Calculated properties

compound	symmetry	system	measured	functional	remark	result
Ge2BiSbTeSe4	Cm	-	-	DFT-PBEsol	-	mean atomic volume 27.0 Å3/atom
Sn2GeSi	No. 160	-	-	DFT-r2SCAN	-	lattice parameter a 4.290 angstrom; c-axis length 42.05 angstrom
MgZnGeO4	C2/m	N substituting for O (site 1 of 3), 6.25% N	-	HSE06@PBE	-	calculated max. energy gap near E_F 1.975 eV; calculated HOMO-LUMO gap 1.283 eV; net spin magnetization integrated over the cell 1 Bohr magnetons; highest spin magnetic moment among all atomic sites 0.202 Bohr magnetons
B31 NiSi	-	Fe substituting for Ni, dopant: Fe, 25%	-	vdW-DF-C09	-	DOS within ~0.4 eV of E_F 0.322 states/eV per atom; electron spin polarization in an energy window around E_F 4.88 %; net spin magnetization integrated over the cell 0.447 Bohr magnetons; highest spin magnetic moment among all atomic sites 0.497 Bohr magnetons
cubic HgTe	No. 216	(110) slab, t_film = 7.1 Å	-	Stillinger-Weber (force field)	-	surface energy per unit area 0.42 J m⁻²
Ta2TiMoS8	Pmm2	neutral Mo-on-Ta antisite (site 2 of 2), 24-atom cell, from the pure elements	-	rev-vdW-DF2	-	defect formation enthalpy ΔH_f 0.50 eV
GaSBr	No. 59	freestanding sheet, layer count 1	-	MS2	doubtful: it includes the strain energy of another functional's geometry	formation energy from the elements -0.73 eV atom⁻¹
GeSiCSn	No. 156	(11-20) slab, t_film = 7.4 Å	-	DFT-PBE	doubtful: it includes the strain energy of another functional's geometry	surface energy per unit area 0.81 J m⁻²
Zr2SnSiO8	No. 119	-	-	DFT-PBE	-	lowest zone-center optical phonon frequency (negative if imaginary) 70.52 cm⁻¹; average ε_∞ 4.540; long-wavelength index of refraction (isotropic average) 2.131; optical birefringence (extraordinary minus ordinary) 0.116
Zn4Se3S	P-43m	-	-	DFT-PBE	-	formation energy from the elements -0.72 eV atom⁻¹
TiMoS2Te2	P3m1	Bi substituting for Ti, 1 in 4	-	DFT-r2SCAN	-	DOS within ~0.4 eV of E_F 0.331 states/eV per atom
BiSbSe3	No. 160	freestanding sheet, 2-layer stack	-	DFT-HSE06	-	calculated band gap 0.69 eV
cubic double perovskite Ba2CaOsO6	-	(110) slab, t_film = 11.9 Å	-	DFT-PBE	doubtful	DOS within ~0.2 eV of E_F 0.308 states/eV per atom; electron spin polarization in an energy window around E_F 91.58 %; highest spin magnetic moment among all atomic sites 0.946 Bohr magnetons
manganese rhodium arsenide MnRhAs	No. 189	Cu substituting for Rh, dopant: Cu, 16.7%	-	DFT-PBEsol	-	lattice parameter a 6.391 angstrom; c-axis length 3.587 angstrom; avg. dopant–NN distance (4 neighbors) 2.429 angstrom; volume change per atom -0.625 %
α-ZrSi	Pnma	(001) surface, 10.6 Å film	-	DFT-r2SCAN	-	vacuum work function 3.89 eV
Al2Si2O7	C2/c	(001) surface, 4.4 Å film	-	DFT-PBEsol	-	E_vac − E_CBM 2.50 eV
SrCu2O3	Cmmm	(100) surface, 7.8 Å film	-	SevenNet-0 (machine-learned potential)	-	surface energy per unit area 0.73 J m⁻²
Bi4Se3SI4	No. 6	-	-	DFT-PBEsol	-	formation energy from the elements -0.53 eV atom⁻¹
AlGaP2O8	No. 5	-	-	DFT-PBEsol	-	mean atomic volume 14.7 Å3/atom
GeSiO4	No. 65	(010) slab, t_film = 12.4 Å	-	DFT-r2SCAN	-	ionization energy 8.17 eV
Ge5Si	No. 156	Ga substituting for Si, substitution level 1/4	-	DFT (LDA)	-	calculated max. energy gap near E_F 0.309 eV; calculated HOMO-LUMO gap 0.000 eV
white tin (Sn)	-	(100) slab, t_film = 11.9 Å	Sn (I41/amd): mean surface energy 0.673 J/m² (at melting point, in vacuum, zero creep)	DFT (LDA)	doubtful: it includes the strain energy of another functional's geometry	surface energy per unit area 0.59 J m⁻²
chalcopyrite AgGaSe2	No. 122	(110) slab, t_film = 8.4 Å	-	SCAN	-	ionization energy 5.89 eV
gallium aluminum arsenide Ga2Al3As5	No. 160	-	-	DFT-PBEsol	doubtful: it includes the strain energy of another functional's geometry	formation energy from the elements -0.40 eV atom⁻¹